First-principles data

ilmenite-type zinc metagermanate [R-3, rhombohedral], Cr(Ge) defect, Cr doping level: 12.5% | PBE | total magnetization of the cell 2 Bohr magnetons | largest local magnetic moment (spin contribution) 2.005 Bohr magnetons
MoW₃Se₈ [Pmm2, orthorhombic], neutral V(W) defect (site 3 of 3), simulation box of 24 atoms | LDA (remark: doubtful) | total magnetization of the cell 0.003 Bohr magnetons
GeSiO4 [Cmmm], Cl substituting for O (next to 1 Ge and 2 Si), 1 in 16 | r²SCAN (remark: doubtful) | total magnetization of the cell 0.000 Bohr magnetons | largest local magnetic moment (spin contribution) 0.000 Bohr magnetons
AlGaO₃, Hg(Ga) defect in a sheet, 1 of 7 replaced | AM05 | total magnetization of the cell 1 Bohr magnetons | largest local magnetic moment (spin contribution) 0.163 Bohr magnetons
SnGeS4 [P-3m1], P substituting for S (next to 3 Ge), 1 in 16 | rev-vdW-DF2 | total magnetization of the cell 0.937 Bohr magnetons | largest local magnetic moment (spin contribution) 0.225 Bohr magnetons
ScLiS₂ [P3m1, trigonal], neutral V(Li) defect (3-fold site), simulation box of 36 atoms | PBE+D3(BJ) (remark: doubtful: the moment doesn't fit the electron count, so bands are partly filled on this k-mesh) | total magnetization of the cell 0.750 Bohr magnetons | largest local magnetic moment (spin contribution) 0.146 Bohr magnetons
benitoite-type TiBaSi₃O₉, neutral Tiᵢ defect, simulation box of 28 atoms | PBEsol | total magnetization of the cell 4 Bohr magnetons | largest local magnetic moment (spin contribution) 1.787 Bohr magnetons
α-Bi2SeO5 [Aem2], Ge substituting for Bi (3-fold site), 1 in 8 | r2SCAN+rVV10 | total magnetization of the cell 1 Bohr magnetons | largest local magnetic moment (spin contribution) 0.364 Bohr magnetons
TiHfGe₂O₈ [I-4m2, tetragonal], Al(Ge) defect (site 1 of 2), 1 of 4 replaced | LDA (remark: doubtful) | total magnetization of the cell 0.227 Bohr magnetons | largest local magnetic moment (spin contribution) 0.026 Bohr magnetons
CdNiO2 [R-3m], neutral O interstitial, 32-atom cell | PBEsol | total magnetization of the cell 0.094 Bohr magnetons | largest local magnetic moment (spin contribution) 1.458 Bohr magnetons
InGa3Al2N6 [P3m1], Mn substituting for Al (site 2 of 2), 1 in 6 | LDA | total magnetization of the cell 4 Bohr magnetons | largest local magnetic moment (spin contribution) 3.345 Bohr magnetons
Al₂AsP [P-4m2, tetragonal], neutral Al(As) defect, simulation box of 32 atoms | LDA (remark: doubtful: the moment doesn't fit the electron count, so bands are partly filled on this k-mesh) | total magnetization of the cell 1.556 Bohr magnetons | largest local magnetic moment (spin contribution) 0.543 Bohr magnetons
Li2PdH4 [I4/mmm], neutral H vacancy, 28-atom cell | revTPSS | total magnetization of the cell 0.968 Bohr magnetons | largest local magnetic moment (spin contribution) 0.340 Bohr magnetons
Ba2OI2 [Ibam], Se substituting for I, 25% Se | PBE | total magnetization of the cell 1 Bohr magnetons | largest local magnetic moment (spin contribution) 0.425 Bohr magnetons
AlAs (aluminum arsenide), neutral V(Al) defect, simulation box of 54 atoms | PBEsol (remark: doubtful: the moment doesn't fit the electron count, so bands are partly filled on this k-mesh) | total magnetization of the cell 1.25 Bohr magnetons | largest local magnetic moment (spin contribution) 0.213 Bohr magnetons
Cd₂AsBr [R3m, rhombohedral], Cu(Cd) defect (3-fold site), 1 of 14 replaced | LDA (remark: doubtful) | total magnetization of the cell 0.199 Bohr magnetons | largest local magnetic moment (spin contribution) 0.035 Bohr magnetons
ZnMgCl₄ [P-4m2, tetragonal], Se(Cl) defect (next to 2 Zn), Se doping level: 12.5% | r²SCAN | total magnetization of the cell 1 Bohr magnetons | largest local magnetic moment (spin contribution) 0.389 Bohr magnetons
NaKH₂S₂ [Pm, monoclinic], neutral V(H) defect (site 2 of 2), simulation box of 36 atoms | PBE | total magnetization of the cell 1 Bohr magnetons | largest local magnetic moment (spin contribution) 0.601 Bohr magnetons
SnPbBa₂O₆ [C2/m, monoclinic], neutral V(Ba) defect, simulation box of 30 atoms | LDA | total magnetization of the cell 2 Bohr magnetons | largest local magnetic moment (spin contribution) 0.149 Bohr magnetons
C (carbon), B(C) defect in a sheet, 1 of 32 replaced | HSE06 (remark: doubtful) | total magnetization of the cell 0.500 Bohr magnetons | largest local magnetic moment (spin contribution) 0.031 Bohr magnetons
Li₆SbBi [R-3m, rhombohedral], Mg(Li) defect (next to 1 Bi, 10 Li and 3 Sb), -0.5% biaxial strain in the (0001) plane (cubic {111}), 1 in 24 substituted | vdW-DF (remark: doubtful) | total magnetization of the cell 0.025 Bohr magnetons | largest local magnetic moment (spin contribution) 0.002 Bohr magnetons
Hf₃N₂O₃ [Cmcm, orthorhombic], C(N) defect, C doping level: 25% | r²SCAN (remark: doubtful) | total magnetization of the cell 1 Bohr magnetons | largest local magnetic moment (spin contribution) 0.496 Bohr magnetons
Cd₃SSeTe [P3m1, trigonal], neutral V(Cd) defect (next to 3 S and 1 Te), simulation box of 36 atoms | r²SCAN (remark: doubtful: the moment doesn't fit the electron count, so bands are partly filled on this k-mesh) | total magnetization of the cell 0.667 Bohr magnetons | largest local magnetic moment (spin contribution) 0.088 Bohr magnetons
SnSiO₄ [Cmmm, orthorhombic], Bi(Sn) defect, 1 of 4 replaced | PBEsol (remark: doubtful) | total magnetization of the cell 0.251 Bohr magnetons | largest local magnetic moment (spin contribution) 0.057 Bohr magnetons